Calculated properties

Compound; Case; Method; Remark; Result
bare Co(0001); "surface Co atom (bonded to 9 Co, and to S of the adsorbate; 0.1 Å above the adsorbate-free surface's top heavy atom; one of 2 alike) beside intact adsorbed PhSH, coverage 1.19 per nm²"; r2SCAN ΔSCF on r2SCAN+rVV10 geometries; "its lab check passed, but had no case like this; its calibration, in a metal, may not carry over; at best metastable, as a reacted form is lower; about the mean of a spin-split line"; core-level Co 2p3/2 binding energy (from the Fermi level, calibrated to one measured line) 778.34 eV
pristine W(110); "C atom (bonded to 2 H, N and C; one of 3 alike) of intact adsorbed NEt3, coverage 0.88 per nm²"; PBEsol ΔSCF on r2SCAN+rVV10 geometries; its lab check passed, but had no case like this; core-level C 1s binding energy (from the Fermi level, calibrated to one measured line) 285.67 eV